HSE run on SnS2 (space group Fd-3m), interstitial S (remark: further charges may be stable) finished: charge-state transition level (4+/2+) referenced to the VBM = 0.44 eV, charge-state transition level (4+/2+) under the CBM = 1.64 eV, charge-state transition level (2+/0) referenced to the VBM = 0.93 eV, charge-state transition level (2+/0) under the CBM = 1.14 eV
r2SCAN+rVV10 run on B0.933Pd0.067N (space group P63/mmc, No. 194), randomly mixed alloy (remark: The cell didn't keep the structure that is given, since its atoms moved up to 1.4 Å from their sites and it was strained by 8%, so its values are those of a distorted form) finished: mean magnitude of m_s(Pd) inside atomic spheres = 0.31 μ_B
HSE run on c-diindium trioxide, F(O)-Ga(In) pair (remark: shallow levels aren't counted) finished: stable charge state for all Fermi levels in the gap = 1 e
HSE run on YBO2Te(100) surface (space group Cmc21, No. 36), terminated by YBO2Te over YBO2Te, from the bulk band edges finished: VBM depth below vacuum = 4.51 eV